- orthorhombic CsK2Br3 (space group Immm, No. 71), at a pressure of 2 GPa: G0W0+BSE refractive index at 589 nm with excitons 1.707
- hexagonal TaRuCo (space group P6_3/mmc, No. 194), uniaxial [0001] strain of -3%: MACE-MPA-0 (machine-learned potential) (remark: without LO-TO splitting) highest zone-center phonon frequency 242 cm-1
- tetragonal Cs2PdH4 (space group P4_2/mnm, No. 136), uniaxial [001] strain of +1.2%: optB88-vdW volume 23.6 Å³/atom
- orthorhombic Ti2Pb (space group Cmcm, No. 63): AM05 density of states within about 0.4 eV of the Fermi level 1.077 states/eV per atom